Relaxed structures from a DFT study of Si on As's site next to Sn on Ga's site in GaAs (F-43m)

They can include metastable forms, forms that only their symmetry keeps from distorting, and reference structures, such as a clean host or a free molecule. Many lattices were held, and may come from another functional. Learned potentials proposed many of the starting structures, and made any amorphous part.

A supercell with the defect (31 As, 31 Ga, 1 Si and 1 Sn atoms), relaxed in r2SCAN:
64
Lattice="0 0 -11.3358 11.3362 0 0 0 -11.3362 0" pbc="T T T"
Ga 5.656 -11.33 -11.331
Ga 2.843 -8.514 -11.327
Ga 0.028 -5.694 -11.302
Ga 5.667 -5.667 -11.334
Ga 8.477 -2.812 -11.308
As 1.409 -9.908 -9.908
As 7.085 -9.918 -9.918
As 4.253 -7.085 -9.917
As 9.918 -7.095 -9.907
As 1.434 -4.251 -9.913
As 7.076 -4.251 -9.907
As 4.252 -1.424 -9.918
As 9.918 -1.403 -9.915
Ga 2.839 -11.329 -8.514
Ga 8.501 -11.332 -8.504
Ga 0.011 -8.496 -8.496
Ga 5.667 -8.502 -8.503
Ga 2.836 -5.667 -8.502
Ga 8.5 -5.668 -8.502
Ga 5.663 -2.82 -8.507
Ga 11.332 -2.836 -8.517
As 4.252 -9.918 -7.085
As 9.917 -9.908 -7.094
As 1.429 -7.09 -7.086
As 7.086 -7.086 -7.084
As 4.263 -4.252 -7.094
As 9.92 -4.252 -7.088
As 1.417 -1.417 -7.098
As 7.075 -1.406 -7.096
Ga 0.024 -11.302 -5.693
Ga 5.666 -11.332 -5.67
Ga 2.835 -8.505 -5.667
Ga 8.501 -8.501 -5.669
Ga 5.668 -5.668 -5.67
Ga 11.32 -5.698 -5.692
Ga 2.862 -2.812 -5.693
Ga 8.466 -2.849 -5.704
As 7.076 -9.907 -4.253
As 4.263 -7.095 -4.252
As 1.484 -4.326 -4.315
As 4.255 -1.402 -4.253
As 9.835 -1.347 -4.335
As 1.44 -9.922 -4.246
As 9.926 -7.1 -4.244
As 7.082 -4.252 -4.249
Ga 8.477 -5.698 -2.851
Ga 8.477 -11.302 -2.81
Ga 0.005 -8.523 -2.829
Ga 5.674 -8.495 -2.823
Ga 2.868 -5.693 -2.806
Sn 0.04 -2.778 -2.794
Ga 5.653 -2.836 -2.839
Ga 2.829 -0.016 -2.805
As 4.262 -9.908 -1.425
As 9.925 -9.922 -1.394
As 1.422 -7.101 -1.412
As 7.084 -7.089 -1.405
As 4.257 -4.25 -1.4
As 9.855 -4.326 -1.351
As 7.072 -1.417 -1.418
Si 1.506 -1.321 -1.33
Ga 8.503 -8.504 0.001
Ga 2.813 -2.811 -0.021
Ga 0.029 -0.016 -0.006

A supercell with the defect (31 As, 31 Ga, 1 Si and 1 Sn atoms), relaxed in HSE06:
64
Lattice="0 0 -11.3358 11.3362 0 0 0 -11.3362 0" pbc="T T T"
Ga 5.658 -11.33 -11.331
Ga 2.842 -8.514 -11.328
Ga 0.029 -5.691 -11.303
Ga 5.668 -5.669 -11.334
Ga 8.479 -2.812 -11.307
As 1.409 -9.909 -9.909
As 7.085 -9.918 -9.918
As 4.253 -7.085 -9.917
As 9.917 -7.093 -9.909
As 1.434 -4.251 -9.912
As 7.077 -4.252 -9.909
As 4.252 -1.423 -9.919
As 9.918 -1.403 -9.914
Ga 2.839 -11.33 -8.513
Ga 8.501 -11.334 -8.503
Ga 0.008 -8.497 -8.497
Ga 5.668 -8.503 -8.502
Ga 2.836 -5.669 -8.502
Ga 8.501 -5.669 -8.502
Ga 5.663 -2.823 -8.507
Ga 11.334 -2.835 -8.515
As 4.252 -9.918 -7.085
As 9.917 -9.909 -7.093
As 1.427 -7.089 -7.087
As 7.086 -7.086 -7.085
As 4.261 -4.252 -7.093
As 9.921 -4.251 -7.088
As 1.417 -1.417 -7.096
As 7.075 -1.407 -7.096
Ga 0.025 -11.304 -5.69
Ga 5.667 -11.334 -5.669
Ga 2.834 -8.504 -5.668
Ga 8.502 -8.501 -5.668
Ga 5.668 -5.669 -5.67
Ga 11.32 -5.697 -5.691
Ga 2.864 -2.812 -5.69
Ga 8.467 -2.85 -5.703
As 7.077 -9.909 -4.254
As 4.261 -7.093 -4.253
As 1.48 -4.322 -4.311
As 4.257 -1.402 -4.252
As 9.839 -1.352 -4.331
As 1.439 -9.92 -4.247
As 9.925 -7.098 -4.245
As 7.081 -4.252 -4.25
Ga 8.478 -5.697 -2.851
Ga 8.479 -11.303 -2.809
Ga 0.004 -8.521 -2.831
Ga 5.673 -8.497 -2.826
Ga 2.868 -5.691 -2.805
Sn 0.039 -2.781 -2.795
Ga 5.656 -2.835 -2.837
Ga 2.829 -0.015 -2.807
As 4.262 -9.909 -1.425
As 9.923 -9.919 -1.395
As 1.421 -7.099 -1.413
As 7.083 -7.089 -1.408
As 4.258 -4.25 -1.4
As 9.858 -4.322 -1.355
As 7.074 -1.417 -1.417
Si 1.501 -1.324 -1.334
Ga 8.502 -8.504 0
Ga 2.813 -2.813 -0.021
Ga 0.027 -0.015 -0.006

A supercell with the defect (31 As, 31 Ga, 1 Si and 1 Sn atoms), relaxed in PBEsol:
64
Lattice="0 0 -11.3358 11.3362 0 0 0 -11.3362 0" pbc="T T T"
Ga 5.657 -11.33 -11.331
Ga 2.843 -8.514 -11.327
Ga 0.031 -5.693 -11.3
Ga 5.668 -5.668 -11.334
Ga 8.478 -2.812 -11.307
As 1.408 -9.909 -9.909
As 7.085 -9.918 -9.919
As 4.253 -7.085 -9.917
As 9.917 -7.095 -9.908
As 7.076 -4.252 -9.908
As 1.435 -4.249 -9.912
As 4.249 -1.425 -9.921
As 9.918 -1.402 -9.916
Ga 2.839 -11.33 -8.513
Ga 8.501 -11.332 -8.504
Ga 0.008 -8.497 -8.497
Ga 5.668 -8.502 -8.502
Ga 2.835 -5.668 -8.502
Ga 8.501 -5.668 -8.502
Ga 5.661 -2.822 -8.509
Ga 11.332 -2.835 -8.515
As 4.251 -9.918 -7.085
As 9.916 -9.909 -7.093
As 1.427 -7.09 -7.088
As 7.086 -7.085 -7.084
As 4.262 -4.252 -7.094
As 9.921 -4.251 -7.088
As 1.417 -1.417 -7.098
As 7.071 -1.405 -7.099
Ga 0.026 -11.302 -5.69
Ga 5.667 -11.332 -5.67
Ga 2.833 -8.503 -5.668
Ga 8.502 -8.501 -5.668
Ga 5.668 -5.668 -5.669
Ga 11.32 -5.698 -5.692
Ga 2.863 -2.812 -5.692
Ga 8.463 -2.849 -5.707
As 7.077 -9.908 -4.254
As 4.262 -7.095 -4.253
As 1.487 -4.329 -4.315
As 4.255 -1.402 -4.252
As 9.831 -1.345 -4.339
As 1.442 -9.922 -4.243
As 9.926 -7.1 -4.244
As 7.082 -4.251 -4.25
Ga 8.478 -5.698 -2.85
Ga 8.48 -11.302 -2.808
Ga 0.005 -8.522 -2.829
Ga 5.674 -8.497 -2.826
Ga 2.87 -5.693 -2.803
Sn 0.04 -2.777 -2.794
Ga 5.655 -2.835 -2.838
Ga 2.831 -0.016 -2.805
As 4.262 -9.909 -1.426
As 9.927 -9.921 -1.392
As 1.423 -7.101 -1.412
As 7.082 -7.089 -1.407
As 4.257 -4.249 -1.399
As 7.073 -1.417 -1.417
As 9.855 -4.329 -1.347
Si 1.507 -1.317 -1.328
Ga 8.502 -8.503 -0.001
Ga 2.811 -2.813 -0.023
Ga 0.029 -0.017 -0.004

A supercell with the defect (31 As, 31 Ga, 1 Si and 1 Sn atoms), relaxed in RPBE:
64
Lattice="0 0 -11.3358 11.3362 0 0 0 -11.3362 0" pbc="T T T"
Ga 5.656 -11.331 -11.331
Ga 2.843 -8.515 -11.327
Ga 0.032 -5.692 -11.301
Ga 5.669 -5.667 -11.333
Ga 8.479 -2.811 -11.309
As 1.407 -9.91 -9.909
As 7.084 -9.919 -9.919
As 4.253 -7.085 -9.917
As 9.917 -7.094 -9.908
As 7.078 -4.252 -9.908
As 1.436 -4.248 -9.913
As 4.247 -1.427 -9.923
As 9.919 -1.401 -9.916
Ga 2.839 -11.331 -8.514
Ga 8.502 -11.331 -8.504
Ga 0.008 -8.496 -8.496
Ga 5.668 -8.502 -8.502
Ga 2.837 -5.667 -8.501
Ga 8.501 -5.668 -8.502
Ga 5.66 -2.821 -8.51
Ga 11.331 -2.835 -8.517
As 4.251 -9.919 -7.086
As 9.917 -9.908 -7.092
As 1.428 -7.089 -7.086
As 7.086 -7.085 -7.084
As 4.262 -4.252 -7.093
As 9.921 -4.251 -7.088
As 1.416 -1.418 -7.098
As 7.072 -1.404 -7.099
Ga 0.027 -11.302 -5.69
Ga 5.667 -11.331 -5.669
Ga 2.834 -8.504 -5.668
Ga 8.502 -8.5 -5.668
Ga 5.668 -5.668 -5.669
Ga 11.318 -5.697 -5.691
Ga 8.463 -2.85 -5.707
Ga 2.861 -2.811 -5.692
As 7.078 -9.908 -4.253
As 4.262 -7.094 -4.253
As 1.485 -4.326 -4.313
As 4.254 -1.401 -4.252
As 9.833 -1.347 -4.337
As 1.443 -9.923 -4.243
As 9.927 -7.101 -4.243
As 7.082 -4.251 -4.249
Ga 8.48 -5.697 -2.852
Ga 8.48 -11.302 -2.807
Ga 0.005 -8.525 -2.829
Ga 5.674 -8.496 -2.826
Ga 2.869 -5.692 -2.802
Sn 0.042 -2.773 -2.793
Ga 5.654 -2.836 -2.839
Ga 2.827 -0.02 -2.803
As 4.261 -9.91 -1.427
As 9.928 -9.923 -1.391
As 1.422 -7.102 -1.412
As 7.084 -7.089 -1.406
As 4.257 -4.248 -1.398
As 7.072 -1.418 -1.418
As 9.857 -4.326 -1.349
Si 1.505 -1.319 -1.331
Ga 8.503 -8.504 0
Ga 2.806 -2.811 -0.028
Ga 0.032 -0.02 -0.008
